First-principles data

crystal & symmetry & system & method & remark & result \\
\hline
single H trapped at an O vacancy in amorphous In–Sb–O with an In:Sb cation ratio of 5:1 & - & site average & DFT (r2SCAN) & a learned potential made the glass; not checked against measurements; leaves out levels buried in the valence band, so may be too shallow; some of its traps are shallow in r2SCAN, and may ionise in a larger cell & filled Kohn-Sham defect level relative to the conduction band minimum (charge -1) -0.24 eV \\
hydroxylated monoclinic HfO2(-111), with 2.3 terminal OH and 2.3 bridging OH per nm² & - & C atom (in C5H5Co; bonded to H, 2 C and Co; one of 5 alike) of the adsorbed product of the step O-H* + CoCp2 → O-Co(C5H5)* + CpH, coverage 0.76 per nm² & r2SCAN ΔSCF on r2SCAN+rVV10 geometries & not checked against measurements; the product may have lower forms; less sure, as electrons probably drifted into a level that the hole pulls down; functionals disagree widely & core-level C 1s binding-energy shift (relative to C bonded to 4 H in gaseous CH4) -1.54 eV; final-state (screening) part of the C 1s shift (relative to C bonded to 4 H in gaseous CH4) -2.77 eV \\
Cl/Si0.5Ge0.5(100)-(2×1) at a coverage of one Cl on each dimer atom & - & etch step (*Si)GeCl3 → *SiCl + GeCl2(g) (GeCl2 leaving; once the site has reacted with 2 HCl), on the Ge atom starting with three Ge–Cl bonds (2.15, 2.15, 2.15 Å) and one Ge–Si bond (2.43 Å), rupture of the 2.15 and 2.43 Å bonds, 1.22 nm² per cell & r2SCAN+rVV10 & includes the strain of a crowded layer; one random arrangement of the alloy & zero-point correction to the activation barrier -0.03 eV \\
WS2 & - & S primary knock-on atom (PKA), 2H polytype, 3 W bonds, 150-atom cell, 0 K, lattice relaxed with r2SCAN+rVV10, recoil direction [-0.11 -0.89 1 -0.55], 104° from a bond, straight path passing 1.1 Å from the S atom 4.7 Å ahead, single trajectory, initial kinetic energy 15.7 eV & HSE06 on r2SCAN geometries & not checked against measurements & energy stored in the relaxed damage 7.20 eV \\
a single Ti adatom on Au(111) under 1.5% of biaxial tension & - & - & r2SCAN+rVV10 & not checked against measurements & hopping diffusion barrier in the easiest direction 0.050 eV; barrier for exchange with a surface atom 0.257 eV \\
clean AlN(000-1)-2×2 with Al adatoms & - & reaction AsH3(g) → AsH2* + H* (dissociative adsorption; AsH2 goes to the Al adatom and H to the N rest atom) at an adatom and the nearest rest atom (bare Al and bare N), 1.00 nm² cell & rev-vdW-DF2//r2SCAN+rVV10 & not checked against measurements & adsorption energy before reaction (negative if bound) -0.77 eV; reaction energy (from the separated reactants to the product) -2.92 eV \\
a single Cu adatom at an A step (with a square microfacet) of Zn(0001) & - & - & RPBE & the same calculation in r2SCAN+rVV10 missed its lab check on barriers; the adatom is metastable, as it's lower once it enters or rearranges the surface & hopping barrier on the upper terrace 0.013 eV; hopping barrier along the step's foot 0.289 eV; barrier for descending the step by a hop, from its upper edge 0.013 eV; Ehrlich-Schwoebel barrier by a hop (descent saddle less terrace saddle) -0.033 eV; barrier for descending the step by exchange, from its upper edge 0.013 eV; Ehrlich-Schwoebel barrier by exchange (descent saddle less terrace saddle) -0.033 eV \\
one H atom on freestanding h-BN monolayer with a Stone–Thrower–Wales defect & - & landed from the upper face, relaxed defect lacking up-down symmetry & HSE06-D3(BJ) on r2SCAN+rVV10 geometries & the atom heals the defect & net spin moment 1 μB; calculated gap between the filled and empty levels at Γ (in a periodic sheet of 72 atoms) 2.01 eV \\
hydroxylated α-Al2O3(0001) surface with 15.3 nm⁻² of bridging OH & - & reaction O-H* + BEt3 → O-BEt2* + C2H6 (first ligand exchange), slab area 1.37 nm² per cell & r2SCAN+rVV10 & other bonds change too & length of the new B-O bond in the product 1.36 Å \\
amorphous In-Ga-Zn oxide (In:Ga:Zn = 5:1:3) & - & In atom (bonded to 5 O; to 6 O without the defect; 2.36 Å from the defect) at an O vacancy holding one H (charge +1; as H on metal; the missing O was bonded to 2 In and 2 Zn; nearest metals Zn at 1.9 Å, Zn at 2.0 Å, In at 2.2 Å, In at 2.4 Å and Ga at 3.3 Å) & LAK on r2SCAN geometries & such values missed their lab check, which had only other elements; a learned potential made the glass; the sign means little, as η is near 1 & quadrupole coupling C_Q of ¹¹⁵In 186 MHz \\
hexagonal Ru & P63/mmc & chlorine atoms randomly occupying ruthenium lattice sites, defect-to-lattice-site ratio 3.1:100 & DFT (PBEsol) & - & root-mean-square displacement of the atoms from their lattice sites 0.11 Å; largest principal strain against the perfect crystal at equal volume (in any cell, uncertain by up to 2 points) 0.1 % \\
V_O in amorphous In-Ga-O (In:Ga = 1:1 at. ratio) & - & 180-atom cell, configuration 2 & HISS & a learned potential made the glass; not checked against measurements & transition level below conduction band (+2/0, between each charge's most stable site) 0.06 eV \\
amorphous mixed oxide of indium, gallium and zinc in the atomic proportions 2:1:1 & - & O atom (neighbours In at 2.15 Å (which has 5 O), In at 2.23 Å (5 O), In at 2.27 Å (6 O), In at 2.27 Å (6 O)), quenched sample no. 7, free of defects, convolved with a 1 eV broadening function, energies calibrated on the observed peak of ZnO & r2SCAN with half a core hole & not checked against measurements; a learned potential made the glass & peak cross-section of the O K-edge absorption (1st of 4 peaks) 1.23 Mb; peak cross-section of the O K-edge absorption (2nd of 4 peaks) 0.90 Mb; peak cross-section of the O K-edge absorption (3rd of 4 peaks) 0.87 Mb; peak cross-section of the O K-edge absorption (4th of 4 peaks) 0.44 Mb \\
hydroxylated (0001) surface of wurtzite-type ZnO, bearing 5.6 bridging OH groups per square nanometre & - & reaction O-H* + Zn(acac)2 → O-Zn(acac)* + Hacac (first ligand exchange), periodic surface cell, 1.08 nm² & HSE06-D3(BJ)//r2SCAN+rVV10 & not checked against measurements; the polar slab has an unscreened field & reaction energy (from the separated reactants to the separated products) -0.25 eV; reaction energy (from the separated reactants to the adsorbed products, before desorption) -1.03 eV; desorption energy of the gaseous product 0.78 eV \\
amorphous In-Ga-Zn oxide (In:Ga:Zn = 2:2:1) & - & metal atom (of those within 4 Å) whose 1s level changes most at interstitial H (charge +1) & HSE06 on r2SCAN geometries & such values missed their lab check; a learned potential made the glass; some sites include a lasting rearrangement of the glass & size of the quadrupole coupling C_Q of ⁶⁷Zn (mean over 11 sites where that is Zn) 24.8 MHz; size of the quadrupole coupling C_Q of ⁶⁷Zn (lowest of 11 sites where that is Zn) 13.1 MHz; size of the quadrupole coupling C_Q of ⁶⁷Zn (highest of 11 sites where that is Zn) 34.9 MHz; scatter (1σ) of the size of the quadrupole coupling C_Q of ⁶⁷Zn (over 11 sites where that is Zn) 6.7 MHz \\
oxygen vacancy in low-density amorphous InGaZnO4 (4.75 g/cm³) & - & 168-atom cell, configuration 8 & HSE06 (relaxed in HSE06) + transition-state theory with r2SCAN prefactors & a learned potential made the glass; not checked against measurements; corrected for the glass's own relaxation; a lower path may be missing & log10 of the defect's diffusivity in cm²/s (charge +2, at 100 °C) -20.8; log10 of the defect's diffusivity in cm²/s (charge +2, at 200 °C) -16.9; log10 of the defect's diffusivity in cm²/s (charge +2, at 300 °C) -14.4; log10 of the defect's diffusivity in cm²/s (charge +2, at 400 °C) -12.7 \\